Crystal & Case & Theory & Remark & Result \\
\hline
zincite (ZnO) & Sn$_{Zn}$-Al$_{Zn}$, defect charge +1, Cs point symmetry & HSE06 at r²SCAN's lattice & the structure may be metastable in r2SCAN & average distance between the defect Al atom and 4 neighboring O atoms 1.778 Å \\
bixbyite Y$_{2}$O$_{3}$ & Al$_{Y}$-Al$_{Y}$, C1 geometry, q = 0 & DFT (r2SCAN) & the structure may be metastable in r2SCAN & ⟨d(Al–O)⟩ (4 neighbors, defect Al with the smaller minimum Al–O distance) 1.849 Å; mean Al–O distance over 2 neighbors of the defect Al with the longer nearest-O distance 1.856 Å; net integrated spin magnetization 0 μB \\